Simulation summary

According to r2SCAN, Cs5Te3(101) (#87) has an E_surf of 0.20 J m-2.